First-principles data

a-InGaZnO4 at a low density of 4.75 g/cm³, In atom (bonded to 5 O at 2.13 to 2.16 Å), defect-free, melt-quenched sample 5
functional: LAK on r2SCAN geometries
remark: such values missed their lab check, which had only other elements; a learned potential made the glass
¹¹⁵In NMR quadrupolar coupling parameter C_Q: 214 MHz